Simulation summary

Crystal, Symmetry, Theory, Calculated band-gap energy [eV]
CrV, Pm-3m, r2SCAN, 0.00